First-principles data

Q: What does rVV10 give for Sc₂O₂ClBr (Pmm2)?
A: The Voigt–Reuss–Hill shear modulus is 25.40 GPa, the Young's modulus (Voigt–Reuss–Hill average) is 63.01 GPa and the Poisson's ratio (Hill) is 0.240.

Task: estimate the PET-OMat-S+D3(BJ) (machine-learned potential) result for SrCa₃S₂Cl₄ (Pm).
Answer: Voigt–Reuss–Hill shear modulus 15.20 GPa, Young's modulus (Voigt–Reuss–Hill average) 38.09 GPa, Γ-point frequency of the computational cell's topmost phonon branch 278.4 cm^-1, mixing enthalpy with respect to R3̄m Ca₂SCl₂ and R3̄m Sr₂SCl₂ 7.164 meV/atom and Poisson's ratio (Hill) 0.253

Q: What does MACE-MPA-0 (machine-learned potential) give for Mn₃Ru₂CoAs₃ (Amm2)?
A: The Voigt–Reuss–Hill shear modulus is 49.16 GPa, the Young's modulus (Voigt–Reuss–Hill average) is 132.5 GPa, the Poisson's ratio (Hill) is 0.348, the longitudinal acoustic velocity (polycrystalline average) is 5.021 km/s, the transverse elastic wave velocity in the polycrystal is 2.426 km/s and the Debye temperature derived from elastic moduli is 333.9 K.

Q: What does PET-OMat-S+D3(BJ) (machine-learned potential) give for In7AlP8 (Fmm2)?
A: The Voigt–Reuss–Hill shear modulus is 32.43 GPa, the Young's modulus (Voigt–Reuss–Hill average) is 83.87 GPa, the Poisson's ratio (Hill) is 0.293 and the empirical Vickers hardness estimate is 4.897 GPa.

Q: What does GGA-PBEsol give for BiAl3O6 (C2)?
A: The Voigt–Reuss–Hill shear modulus is 33.69 GPa, the Young's modulus (Voigt–Reuss–Hill average) is 87.20 GPa, the Γ-point frequency of the computational cell's topmost phonon branch is 894.8 cm^-1, the Poisson's ratio (Hill) is 0.294, the longitudinal acoustic velocity (polycrystalline average) is 4.991 km/s and the transverse elastic wave velocity in the polycrystal is 2.696 km/s.

Task: estimate the MACE-MPA-0 (machine-learned potential) result for Ca₃Sc₂HfAs₆ (C2/m).
Answer: Voigt–Reuss–Hill shear modulus 30.11 GPa, Young's modulus (Voigt–Reuss–Hill average) 78.19 GPa, Poisson's ratio (Hill) 0.299, longitudinal acoustic velocity (polycrystalline average) 4.586 km/s, transverse elastic wave velocity in the polycrystal 2.458 km/s and Debye temperature derived from elastic moduli 286.2 K

Task: estimate the MACE-MPA-0 (machine-learned potential) result for Y₂ScAlO₆ (P2₁/c).
Answer: Voigt–Reuss–Hill shear modulus 95.23 GPa, Young's modulus (Voigt–Reuss–Hill average) 242.8 GPa, Poisson's ratio (Hill) 0.275, longitudinal acoustic velocity (polycrystalline average) 7.843 km/s, transverse elastic wave velocity in the polycrystal 4.371 km/s and Debye temperature derived from elastic moduli 641.6 K

Task: estimate the PET-MAD-S 1.6 (machine-learned potential) result for Ba8Ag2AsP (C2/m).
Answer: Voigt–Reuss–Hill shear modulus 8.77 GPa, Young's modulus (Voigt–Reuss–Hill average) 22.20 GPa, Γ-point frequency of the computational cell's topmost phonon branch 202.4 cm^-1, mixing enthalpy with respect to P2/m Ba₄AgP and P2/m Ba₄AgAs -0.258 meV/atom, Poisson's ratio (Hill) 0.265 and longitudinal acoustic velocity (polycrystalline average) 2.655 km/s

Task: estimate the MACE-MPA-0 (machine-learned potential) result for Ti₂MoWCo₆Pt₆ (I4̄2m).
Answer: Voigt–Reuss–Hill shear modulus 101.5 GPa, Young's modulus (Voigt–Reuss–Hill average) 264.8 GPa, Γ-point frequency of the computational cell's topmost phonon branch 236.2 cm^-1, mixing enthalpy with respect to P4̄m2 TiMoCo₃Pt₃ and P4̄m2 TiWCo₃Pt₃ 0.284 meV/atom, Poisson's ratio (Hill) 0.305 and longitudinal acoustic velocity (polycrystalline average) 5.045 km/s

Task: estimate the PET-MAD-S 1.6 (machine-learned potential) result for VB₃ (R3̄m).
Answer: Voigt–Reuss–Hill shear modulus 194.1 GPa, Young's modulus (Voigt–Reuss–Hill average) 460.9 GPa, elastic stiffness constant C11 526.5 GPa, elastic stiffness constant C12 98.59 GPa, elastic stiffness constant C13 84.90 GPa and elastic stiffness constant C33 627.3 GPa

Q: What does r²SCAN give for Yb4H4Br3Cl (I4mm)?
A: The Voigt–Reuss–Hill shear modulus is 18.29 GPa, the Young's modulus (Voigt–Reuss–Hill average) is 43.55 GPa, the mixing enthalpy with respect to P4/nmm YbHCl and P4/nmm YbHBr is 4.659 meV/atom, the Poisson's ratio (Hill) is 0.190, the longitudinal acoustic velocity (polycrystalline average) is 2.608 km/s and the transverse elastic wave velocity in the polycrystal is 1.613 km/s.

Task: estimate the HSE06 result for KScTe₄ (P4/nbm).
Answer: Voigt–Reuss–Hill shear modulus 18.38 GPa, Young's modulus (Voigt–Reuss–Hill average) 46.09 GPa, elastic stiffness constant C11 70.71 GPa, elastic stiffness constant C12 49.13 GPa, elastic stiffness constant C13 8.88 GPa and elastic stiffness constant C33 38.24 GPa

Task: estimate the MACE-MPA-0 (machine-learned potential) result for NbNi₂Al (P4/mmm).
Answer: Voigt–Reuss–Hill shear modulus 82.24 GPa, Young's modulus (Voigt–Reuss–Hill average) 216.6 GPa, elastic stiffness constant C11 262.6 GPa, elastic stiffness constant C12 146.4 GPa, elastic stiffness constant C13 165.9 GPa and elastic stiffness constant C33 302.4 GPa

Task: estimate the HSE06 result for InAl₃P₃As (Pm).
Answer: Voigt–Reuss–Hill shear modulus 44.18 GPa, Young's modulus (Voigt–Reuss–Hill average) 112.2 GPa, Poisson's ratio (Hill) 0.270, empirical Vickers hardness estimate 6.672 GPa, longitudinal acoustic velocity (polycrystalline average) 6.425 km/s and transverse elastic wave velocity in the polycrystal 3.608 km/s

Task: estimate the PET-OMAD-S (machine-learned potential) result for CuAgGeS3 (P1).
Answer: Voigt–Reuss–Hill shear modulus 22.25 GPa, Young's modulus (Voigt–Reuss–Hill average) 60.41 GPa, Γ-point frequency of the computational cell's topmost phonon branch 392.3 cm^-1, mixing enthalpy with respect to Cc Cu₂GeS₃ and Cc Ag₂GeS₃ 8.187 meV/atom, Poisson's ratio (Hill) 0.357 and longitudinal acoustic velocity (polycrystalline average) 4.567 km/s

Task: estimate the SevenNet-l3i5 (machine-learned potential) result for Zr₃Ti₃Ta₂N₂ (Fmmm).
Answer: Voigt–Reuss–Hill shear modulus 37.69 GPa, Young's modulus (Voigt–Reuss–Hill average) 103.4 GPa, Γ-point frequency of the computational cell's topmost phonon branch 611.9 cm^-1, Poisson's ratio (Hill) 0.371, longitudinal acoustic velocity (polycrystalline average) 4.790 km/s and transverse elastic wave velocity in the polycrystal 2.167 km/s